Simulation summary

Calculations on a surface Ta atom (bonded to 3 N, and to O and 2 C of the adsorbate; 0.1 Å above the adsorbate-free surface's top heavy atom) beside reacted Mo(CO)6 (split into C5MoO5 (on Ta) and CO (on Ta)) on bare θ-TaN(0001), ending in Ta (coverage 1.12 per nm²) with PBEsol ΔSCF on r2SCAN+rVV10 geometries (remark: its lab check passed, but had no case like this; the surface is metastable, as it has a lower form; its calibration, in a metal, may not carry over; other products may be lower) yield a BE(Ta 4f7/2) relative to the Fermi edge with single-line experimental calibration of 23.41 eV. With PBEsol ΔSCF on r2SCAN+rVV10 geometries, we obtain for a surface Ta atom (bonded to 10 Ta, and to Si of the adsorbate; level with the adsorbate-free surface's top heavy atom) beside the adsorbed product of the step SiH2Cl2 → SiH2Cl* + Cl* on bare Ta(110) surface (adsorbed at a surface density of 0.81 × 10¹⁴ per cm²) (remark: its lab check passed, but had no case like this; the product may have lower forms) a BE(Ta 4f7/2) relative to the Fermi edge with single-line experimental calibration of 21.84 eV and a Ta 4f7/2 CLS relative to the substrate component of 0.27 eV.